Computed values

With rev-vdW-DF2, we obtain for ordered FeS₀.₅Se₀.₅ [P4mm, #99] a theoretical bandgap of 0.00 eV.
Calculations on the zinc-blende ZnS(110) surface (film 7.6 angstroms in thickness) with LDA (remark: doubtful: it includes the strain energy of another functional's geometry) yield a surface energy γ of 0.76 J m-2.
Calculations on the magnesium phosphide(112̄0) surface [P3̄m1, #164] (film 6.2 angstroms in thickness) with HSEsol yield an E_vac − E_CBM of 3.74 eV.
Calculations on the neutral tantalum vacancy (V_{Ta}) in TaTeF₂ [P4/mmm, #123] (32-site supercell) with rev-vdW-DF2 yield a density of electronic states g(E) within roughly 0.4 eV on either side of the Fermi level of 0.474 states/eV per atom.
Calculations on the AlNiCoTi(110) surface [P4mm, #99] (film 8.3 angstroms in thickness) with PBEsol yield a work function φ of 4.43 eV.
With SevenNet-0 (machine-learned potential), we obtain for the (110) surface of θ-Al2O3 [C2/m] (8.6 Å film) a surface energy γ of 1.73 J m-2. Measurements on Al2O3 (phase not stated) find a mean surface energy of 0.905 J/m² (face).
Calculations on the (11-20) surface of In2PSb [R3m] (4.4 Å film) with PBE yield a surface energy γ of 0.30 J m-2.
Calculations on the (001) surface of PdNi [Pmmn] (10.8 Å film) with vdW-DF-cx yield a density of electronic states g(E) within roughly 0.2 eV on either side of the Fermi level of 1.756 states/eV per atom, a spin polarization near the Fermi level of -80.03 % and a maximum spin magnetic moment on a single atom of 0.842 Bohr magnetons.
With r2SCAN, we obtain for the CrW₂NbP₂(110) surface [P4mm, #99] (film 6.8 angstroms in thickness) (remark: doubtful) a density of electronic states g(E) within roughly 0.2 eV on either side of the Fermi level of 0.528 states/eV per atom.
Calculations on the (110) surface of beta-cristobalite SiO2 [I-42d] (10.7 Å film) with PBE yield a surface energy γ of 1.90 J m-2. Experiment gives SiO2 (phase not stated) a mean surface energy of 0.287 J/m² (surface free energy in vacuo).
Calculations on BaSrHf2O6 [Cmmm] with PBEsol yield a formation enthalpy of -3.39 eV atom⁻¹.
With PBEsol, we obtain for the neutral tantalum vacancy (V_{Ta}) (4-fold site) in pentatantalum trisilicide [Fmmm, #69] (32-atom supercell, Si-rich conditions) (remark: doubtful: it includes the strain energy of another functional's geometry) a formation energy E_f of 1.55 eV.